Calculated properties

At the r2SCAN meta-GGA level, In3Al2PSb4 (space group R3m) (under biaxial strain of +2% in the (0001) plane) shows a lattice constant a of 4.527 Å, a lattice constant c of 53.69 Å, a density of 4.791 g/cm³, a mean distance to the nearest neighbour of 2.665 Å, a shortest distance from P to its first shell of neighbours of 2.365 Å and a longest distance from P to its first shell of neighbours of 2.708 Å.